BaCa4Te3Se2 [Cm]; PBEsol (remark: doubtful); CBM effective mass: 0.36 m0
LaH2Cl [R-3m, No. 166], 2D sheet, 1 layer; r2SCAN+D4; CBM effective mass: 1.69 m0
MgHg2S3 [Cmc21, No. 36]; LAK; CBM effective mass: 0.17 m0
Cu2TeSe3 [Cc, No. 9]; PBEsol (remark: doubtful: the gap is so narrow that the bands may be inverted); CBM effective mass: 0.49 m0
Ga4NAs2Sb [Fmm2, No. 42]; PBEsol (remark: doubtful: the gap is so narrow that the bands may be inverted); CBM effective mass: 0.03 m0
LiSc2NbN4 [Fmm2, No. 42]; HSE06; CBM effective mass: 0.50 m0
CdPbHg2Zn2S6 [P1, No. 1]; PBEsol; CBM effective mass: 0.57 m0
Tl4ZrTe4 [C2/m, No. 12]; PBEsol (remark: doubtful: the gap is so narrow that the bands may be inverted); CBM effective mass: 0.34 m0
Rb2Al2Se3S [P1, No. 1]; TASK; CBM effective mass: 0.73 m0
MgZn3SeTe3 [Pmm2, No. 25]; GAM; CBM effective mass: 0.10 m0
Na3Ba3AsSb2 [P-62m]; WC; CBM effective mass: 0.17 m0
In2HfSe3 [P21/m], sheet, 1 layer; LDA; CBM effective mass: 0.48 m0
TeAsCl [P63mc, No. 186], 2D sheet, 1 layer; HSE06+D3(BJ); CBM effective mass: 0.17 m0
Na2ZnTiSSe3 [Cm, No. 8]; PBEsol (remark: doubtful); CBM effective mass: 0.82 m0
Al2BiSbO8 [Cmmm]; PBEsol; CBM effective mass: 0.19 m0
PbZnTe2 [P3m1], sheet, 1 layer; rVV10; CBM effective mass: 0.11 m0